First-principles data

- Mg₂SSe in Ima2: WC (remark: doubtful: it includes the strain energy of another functional's geometry) relative energy E_rel (reference: P-4m2 ordering) 0.856 meV/atom
- AlGaO₃ in R3c, under biaxial strain of -0.8% in the (0001) plane: GLLB-SC m_h* (harmonic average over directions) 1.870 m0
- InGaO3 in Cm: HSE06@PBE calculated band gap 3.03 eV; vs measured: InGaO3 (β-Ga2O3 type, C2/m): band gap 3.3 eV (approximate)
- ZnIn2Se4 in Fd-3m: PBE mass per unit volume 5.614 g/cm3, nearest-neighbor distance averaged over all atoms 2.605 angstrom, a 11.31 angstrom, shortest interatomic distance involving In 2.777 angstrom; vs measured: ZnIn2Se4 (defect chalcopyrite, I-4): density 5.44 g/cm³
- SiO₂ in Pna2₁, +3.6% axial strain in the [001] direction: PBEsol (remark: doubtful) m_h* (harmonic average over directions) 2.566 m0
- ZrSnSe4, sheet, on the lattice of ZrSnS4: PBEsol D(E) averaged from about 0.2 eV below to about 0.2 eV above E_F 0.202 states/eV per atom
- rocksalt AgCl, under biaxial strain of -1.5% in the (110) plane: PBEsol mass per unit volume 5.936 g/cm3, nearest-neighbor distance averaged over all atoms 2.682 angstrom, shortest Ag nearest-neighbour distance 2.682 angstrom, longest center-to-vertex distance in the Ag coordination polyhedron 2.735 angstrom, (110) out-of-plane strain 2.391 %; vs measured: unstrained AgCl (Fm-3m): density 5.56 g/cm³ (single crystal, 293 K)
- Sc₂Ge₂Te₅ in P-3m1: rev-vdW-DF2 calculated E_g (direct) 0.777 eV
- WSe3 in Pm-3m: rVV10 volume 31.0 Å^3/atom
- Pb₄SSeTe₂ in P2/m, shear strain of +3.6% between the [100] and [010] directions: PBE elastic strain energy 3.396 meV/atom, shear stress 0.949 GPa
- AlGaIn₂N₄ in I-4, under biaxial strain of -1.5% in the (001) plane: PBEsol softest optical mode frequency at q = 0 (negative if unstable) 138.7 cm-1
- half-Heusler SnAuEr: PBEsol formation enthalpy -0.84 eV atom⁻¹
- Bi₄Nb₃Ta in Pmm2, +2% axial strain in the [001] direction: PBE a 3.814 angstrom, lattice parameter b 3.836 angstrom, lattice parameter c 12.82 angstrom, mass per unit volume 11.47 g/cm3, nearest-neighbor distance averaged over all atoms 2.893 angstrom, shortest Bi nearest-neighbour distance 2.891 angstrom
- Se in C2/m: PET-OMAD-S (machine-learned potential) (remark: doubtful: it includes the strain energy of another functional's geometry) ΔE (vs. P3121 phase) 90.69 meV/atom
- Sn₂LaKO₆ in P4/mmm, under biaxial strain of -1.6% in the (100) plane: MACE-MPA-0 (machine-learned potential) volume 13.5 Å^3/atom
- Ti₂Hf₃N₅ in R-3m, +1% axial strain in the [0001] direction: PBEsol volume 10.6 Å^3/atom